First-principles data

With GGA-PBE, we obtain for ordered Si₂.₅Ge₀.₅C₂ in R3m (at p = 7.5 GPa) an average DOS within approximately ±0.2 eV of the Fermi level of 0.117 states/eV per atom.
With GGA-PBEsol, we obtain for Ti₂Ga in P6₃/mmc a theoretical VBM–CBM gap of 0.0 eV.
Calculations on a 2D sheet of zirconium disulfide (ZrS₂) (ε = +4% along the shortest lattice translation, zero transverse strain) with HSE yield a theoretical VBM–CBM gap of 2.2 eV.
With GGA-PBE, we obtain for a 2D sheet of TiHfPTe₂ a vacuum work function of 4.9 eV.
Calculations on ordered In₀.₅Al₀.₅N in P3m1 (P3m1-type order, 25% pairs of dissimilar atoms) with GGA-PBE yield a cell volume per atom of 13 Å^3/atom.
With PW91, we obtain for Ni₅Ge₃ in C2/c (at p = 10 GPa) a cell volume per atom of 12 Å^3/atom.
Calculations on K₃SbTe₄ in R3c (ε_[112̄0] = -0.8%, uniaxial) with MACE-MPA-0 (machine-learned potential) yield a cell volume per atom of 42 Å^3/atom.
With mBJ, we obtain for Ba2HgB2O6 in R-3m (remark: doubtful) a m_h* (harmonic average over directions) of 1.504 mₑ.
Calculations on a 2D sheet of ordered Ge₀.₅Sn₀.₅Se₂ (isotropic in-plane strain of +1.6%) with GGA-PBE yield an E_strained − E_unstrained of 5.032 meV/atom and a mean in-plane 2D stress (positive = tensile) of 1.218 N/m.
With LDA, we obtain for trigonal selenium in P3₁21 a theoretical VBM–CBM gap of 0.8 eV. Experimentally, it has a band gap of 1.74 eV (hexagonal, 300 K).
Calculations on Sc₂InBN₄ in P3m1 with GGA-PBEsol yield an average electron effective mass of 0.23 mₑ.
With LDA, we obtain for CdInS2Cl in P2/m a lowest zone-center optical phonon frequency (negative if imaginary) of 23.18 cm⁻¹.
With revPBE+D3(BJ), we obtain for antimony trisulfide (Sb₂S₃) in C2/m (uniaxially strained by -4.5% along [100], zero transverse strain) (remark: doubtful: the k-points may have missed a band edge, or a crossing of bands) a m_h* (harmonic average over directions) of 0.390 mₑ.
Calculations on B2 ScPt in Pm-3m with CHGNet 0.3.0 (machine-learned potential) yield a single-crystal elastic constant C11 of 141.7 GPa, a single-crystal elastic constant C12 of 151.0 GPa and a single-crystal elastic constant C44 of 17.71 GPa.
Calculations on Cd4HgS2Te3 in Cm (+2% biaxial strain in the (100) plane) with MACE-MPA-0 (machine-learned potential) yield an E_strained − E_unstrained of 4.687 meV/atom and a mean in-plane stress σ_∥ (positive = tensile) of 1.159 GPa.
With GW (G0W0 from PBE), we obtain for wurtzite aluminum nitride in P6₃mc (ε_[112̄0] = +1.2%, uniaxial) a theoretical minimum direct band gap of 5.398 eV. In experiments on unstrained AlN (P63mc), the band gap is 6.0 eV (direct).
With GGA-PBE, we obtain for YSc₆GaN₈ in Pmm2 (remark: doubtful: the gap is so narrow that the bands may be inverted) an average electron effective mass of 0.26 mₑ.
Calculations on Ga₂InN₃ in P3̄m1 (in the unit cell of Sc₂InN₃) with AM05 (remark: doubtful) yield an average DOS within approximately ±0.2 eV of the Fermi level of 0.068 states/eV per atom.
With GGA-PBEsol, we obtain for ordered Si₀.₂₅Ge₀.₇₅O₂ in C2 a cell volume per atom of 15 Å^3/atom.
Calculations on ordered Hg₀.₅Zn₀.₅S₀.₅Te₀.₅ in Pmm2 (biaxially strained by -0.8% in the (001) plane) with GGA-PBE yield a cell volume per atom of 28 Å^3/atom.
With GFN1-xTB (tight binding), we obtain for a 2D sheet of tungsten disulfide (WS₂) (isotropic in-plane strain of +3%) an E_strained − E_unstrained of 19.49 meV/atom and a mean in-plane 2D stress (positive = tensile) of 3.109 N/m.
Calculations on ordered NaTa₀.₅Nb₀.₅O₃ in Fm3̄m with WC yield a theoretical VBM–CBM gap of 1.9 eV.
With r²SCAN, we obtain for a 2D sheet of ordered H₂Mg₀.₅Cd₀.₅O₂ a cell parameter a of 3.283 angstrom, a cell parameter along the b axis of 5.835 angstrom, a thickness d from the bottommost to the topmost atom of 4.123 angstrom, a shortest O–neighbor distance in the first coordination shell of 0.961 angstrom and a longest O bond length in the first coordination shell of 0.961 angstrom.
Calculations on cubic PbTiO3 in Pm-3m (at 12 GPa) with GGA-PBE (remark: without LO-TO splitting) yield a top zone-centre optical mode of 526 cm⁻¹. Experimentally, PbTiO3 (tetragonal, P4mm) at ambient pressure has a highest zone-centre phonon of 794 cm⁻¹ (single crystal, A1(LO3) mode, Raman).